| Formula | Symmetry | System | Method | Remark | Energy of formation [eV] |
|---|---|---|---|---|---|
| CoNiAs | Pnma | neutral Ni-on-As antisite, 24-atom cell, from the pure elements | r²SCAN | doubtful: it includes the strain energy of another functional's geometry | 2.18 |
| Ga$_{4}$In$_{4}$PSb$_{7}$ | Pm, No. 6 | neutral Sb-site vacancy (site 3 of 7), 32-atom supercell, elemental reference states | MS1 | doubtful: it includes the strain energy of another functional's geometry | 2.10 |
| Nb$_{3}$TaTi$_{4}$C$_{8}$ | C2/m, No. 12 | neutral Nb-site vacancy (site 1 of 2), 48-atom supercell, elemental reference states | HSE | doubtful: it includes the strain energy of another functional's geometry | 6.26 |
| Ti$_{6}$N$_{5}$ | C2/m, No. 12 | neutral N-site vacancy (site 2 of 3), 33-atom supercell, N-rich conditions | GGA-PBEsol | - | 3.81 |
| strontium tin oxide | C222$_{1}$, No. 20 | neutral interstitial O, 40-atom supercell, elemental reference states | SCAN+rVV10 | doubtful: it includes the strain energy of another functional's geometry | 0.02 |
| AlAuCa | Pnma, No. 62 | neutral Ca-site vacancy, 24-atom supercell, elemental reference states | rev-vdW-DF2 | doubtful: it includes the strain energy of another functional's geometry | 2.51 |
| chromium oxytrifluoride | P4$_{1}$, No. 76 | neutral F-site vacancy (site 2 of 3), 40-atom supercell, elemental reference states | HSE | - | 2.39 |
| AgNiMg$_{2}$ | P4/mmm, No. 123 | neutral Ni-site vacancy, 32-atom supercell, elemental reference states | LDA | doubtful: it includes the strain energy of another functional's geometry | 0.43 |
| TiZr$_{2}$S$_{6}$ | P-3m1, No. 164 | neutral S-site vacancy (site 1 of 3), 36-atom supercell, elemental reference states | rVV10 | - | 2.27 |
| In4Ga3PAs6 | P1 | neutral As-on-Ga antisite (site 3 of 3), 28-atom cell, from the pure elements | GGA-PBEsol | - | 1.83 |
| NiCoHf$_{2}$Si$_{2}$ | R3m, No. 160 | neutral Co-site vacancy, 24-atom supercell, elemental reference states | MACE-MPA-0 (machine-learned potential) | - | 1.00 |
| Zr$_{2}$HfSc | P4/mmm, No. 123 | neutral Sc-site vacancy, 32-atom supercell, elemental reference states | GGA-PBEsol | - | 2.31 |
| ordered Ge$_{0.125}$Si$_{0.875}$ | P-4m2, No. 115 | neutral antisite Ge on the Si sublattice (site 1 of 4), 64-atom supercell, Ge-rich conditions | LDA | doubtful: it includes the strain energy of another functional's geometry | 0.02 |
| K2PdF6 | P-3m1 | neutral F vacancy, 27-atom cell, from the pure elements | SevenNet-l3i5 (machine-learned potential) | - | 2.26 |
| Fe5Co2Ni | Pm | neutral Fe vacancy (next to 6 Fe and 2 Ni), 32-atom cell, from the pure elements | HSE | doubtful: it includes the strain energy of another functional's geometry | 1.26 |
| InGa2PAs2 | P3m1 | neutral In vacancy (site 1 of 2), 36-atom cell, from the pure elements | SCAN+rVV10 | doubtful: it includes the strain energy of another functional's geometry | 2.39 |
| Sc$_{2}$GeTe | R-3m, No. 166 | neutral interstitial O, 28-atom supercell, elemental reference states | r2SCAN+rVV10 | - | -2.94 |
| Sn$_{4}$TiSe$_{10}$ | P-3m1, No. 164 | neutral interstitial H, 45-atom supercell, elemental reference states | PET-OMat-S (machine-learned potential) | doubtful: it includes the strain energy of another functional's geometry | 0.59 |
| RhIr$_{2}$Cr | Amm2, No. 38 | neutral interstitial H, 32-atom supercell, elemental reference states | GGA-PBEsol | - | 0.39 |
| GaZnIr$_{2}$ | P4/mmm, No. 123 | neutral antisite Ga on the Zn sublattice, 32-atom supercell, elemental reference states | HSE | doubtful: it includes the strain energy of another functional's geometry | -0.90 |
| SnAl$_{2}$CdO$_{6}$ | R3, No. 146 | neutral antisite Cd on the Al sublattice (site 1 of 2), 40-atom supercell, elemental reference states | r²SCAN | doubtful | 7.82 |
| PdVTi$_{3}$Si$_{3}$ | Pm, No. 6 | neutral antisite vanadium on the Pd sublattice, 32-atom supercell, elemental reference states | PET-MAD-S 1.6 (machine-learned potential) | - | 0.38 |
| BiRh$_{2}$Ba$_{3}$O$_{9}$ | P-3m1, No. 164 | neutral Rh-site vacancy, 30-atom supercell, elemental reference states | TM | doubtful: it includes the strain energy of another functional's geometry | 3.64 |
| GeBiTe3 | P-1 | neutral Te vacancy (3-fold site), 30-atom cell, from the pure elements | HSE | doubtful: it includes the strain energy of another functional's geometry | 0.11 |